Computed values

rev-vdW-DF2 predicts that the band of the O-H stretch of hydrogen-bonded OH bonded to Si (mixed with the O-H stretch of weakly hydrogen-bonded OH bonded to Hf and Si; the lower in wavenumber of 2 such; one mode per cell) at the reacting site after the step O-HfCl3* + HCOOH → O-HfCl2(O2CH)* + HCl (earlier: HfCl4 binds at O-H and loses Cl as HCl) on OH-terminated α-cristobalite SiO2(101) with 4.9 single Si-OH groups per nm² (1.6 nm² surface cell) (remark: not checked against measurements; the product may have lower forms) has an infrared intensity per cell for polarization perpendicular to the surface of 150 km/mol.